Simulation summary

Formula; System; Method; Remark; Bond dissociation energy at 0 K [eV]
gas-phase dissociation SnMeF → SnF + CH3; -; PBE0-D3(BJ)//ωB97X-D3(BJ); not checked against measurements; 2.36
F atom loss from gaseous CHFBr to form CHBr; -; r²SCAN-D4//ωB97X-D3(BJ); "not checked against measurements; a ground state's spin is unsure"; 4.97
O atom loss from gaseous WO2F to form WOF; -; r²SCAN-D4//ωB97X-D3(BJ); not checked against measurements; 7.36
gas-phase dissociation AlH3(SMe2) → AlH3 + Me2S; -; B2GP-PLYP-D3(BJ)//ωB97X-D3(BJ); not checked against measurements; 0.89
S atom loss from gaseous MoOS to form MoO; -; ωB97M-V//ωB97X-D3(BJ); not checked against measurements; 4.64
gas-phase CF3CH2CH3 fragmentation yielding CF3CH2 and CH3; parent molecule: 1,1,1-trifluoropropane; r²SCAN-D4//ωB97X-D3(BJ); not checked against measurements; 3.60
I atom loss from gaseous FeI(CO)3 to form Fe(CO)3; -; r²SCAN-D4//ωB97X-D3(BJ); "not checked against measurements; a ground state's spin is unsure"; 2.44
Br atom loss from gaseous SnClBr to form SnCl; -; CCSD(T)//ωB97X-D3(BJ); not checked against measurements; 3.33
gas-phase dissociation RhMe(CO)3 → RhMe(CO)2 + CO; -; r²SCAN-D4//ωB97X-D3(BJ); not checked against measurements; 1.60
gas-phase dissociation GeCl4(py) → GeCl3(py) + Cl; py: pyridine; r²SCAN-D4//ωB97X-D3(BJ); not checked against measurements; 3.20
the gas-phase dissociation CH2CN → CHCN + H; parent molecule: cyanomethyl radical; CCSD(T)//ωB97X-D3(BJ); not checked against measurements; 4.45
gas-phase dissociation Ni(CO)2(NCMe) → Ni(CO)(NCMe) + CO; NCMe: acetonitrile; B2GP-PLYP-D3(BJ)//ωB97X-D3(BJ); not checked against measurements; 1.49
gas-phase RuI2(CO)4 fragmentation yielding RuI2(CO)3 and CO; -; ωB97M-V//ωB97X-D3(BJ); not checked against measurements; 1.29
Cl atom loss from gaseous PCl5 to form PCl4; -; r²SCAN-D4//ωB97X-D3(BJ); not checked against measurements; 2.21
gas-phase dissociation W(NtBu) → W + NtBu; -; r²SCAN-D4//ωB97X-D3(BJ); "not checked against measurements; a ground state's spin is unsure"; 4.88
O atom loss from gaseous AlOCl2 to form AlCl2; -; r²SCAN-D4//ωB97X-D3(BJ); not checked against measurements; 4.59
gas-phase dissociation TeHEt → TeEt + H; -; B2GP-PLYP-D3(BJ)//ωB97X-D3(BJ); not checked against measurements; 2.62
the gas-phase dissociation nPrSH → nPr + SH; parent molecule: 1-propanethiol; PBE0-D3(BJ)//ωB97X-D3(BJ); not checked against measurements; 3.08
the gas-phase dissociation Ir(allyl) → Ir + allyl; -; ωB97M-V//ωB97X-D3(BJ); "not checked against measurements; unsure, as CCSD(T) disagrees; includes a large, rough spin-orbit shift"; 2.91
the gas-phase dissociation HfHF2 → HfF2 + H; -; r²SCAN-D4//ωB97X-D3(BJ); "not checked against measurements; the spin-orbit correction may lower a closed shell slightly too much"; 3.13
gas-phase dissociation MgCp(SMe) → Mg(SMe) + Cp; -; B2GP-PLYP-D3(BJ)//ωB97X-D3(BJ); not checked against measurements; 3.56
the gas-phase dissociation AuCl(PH3) → Au(PH3) + Cl; -; B2GP-PLYP-D3(BJ)//ωB97X-D3(BJ); not checked against measurements; 4.45
gas-phase WF2(NH2) fragmentation yielding WF2 and NH2; -; PBE0-D3(BJ)//ωB97X-D3(BJ); "not checked against measurements; a ground state's spin is unsure"; 3.92
the gas-phase dissociation ZnCpCl → ZnCl + Cp; -; B2GP-PLYP-D3(BJ)//ωB97X-D3(BJ); not checked against measurements; 2.92
gas-phase dissociation AlMe2Br → AlMe2 + Br; -; r²SCAN-D4//ωB97X-D3(BJ); not checked against measurements; 4.53
the gas-phase dissociation Al(dmae) → Al + dmae; dmae: 2-dimethylaminoethoxo; CCSD(T)//ωB97X-D3(BJ); not checked against measurements; 5.39
F atom loss from gaseous MoOF4 to form MoOF3; -; r²SCAN-D4//ωB97X-D3(BJ); not checked against measurements; 4.76
the gas-phase dissociation ZrHF → ZrH + F; -; B2GP-PLYP-D3(BJ)//ωB97X-D3(BJ); "not checked against measurements; a ground state's spin is unsure"; 6.82
gas-phase Al(SiCl3)Cl2 fragmentation yielding AlCl2 and SiCl3; -; r²SCAN-D4//ωB97X-D3(BJ); not checked against measurements; 2.73
gas-phase dissociation AlMe(OMe) → AlMe + OCH3; -; CCSD(T)//ωB97X-D3(BJ); not checked against measurements; 3.38
O atom loss from gaseous Si(O)H2 to form SiH2; -; PBE0-D3(BJ)//ωB97X-D3(BJ); not checked against measurements; 6.15
S atom loss from gaseous OsS2 to form OsS; -; CCSD(T)//ωB97X-D3(BJ); "not checked against measurements; some of this molecule's thresholds have a large triples correction"; 4.89